Calculated properties

According to r²SCAN, Cu self-diffusion along the Σ19 (331)[1-10] symmetric tilt grain boundary in fcc Cu (remark: this method missed its lab check) has an energy required to form a Cu vacancy of 0.84 eV and an energy required to form a Cu self-interstitial of 0.79 eV.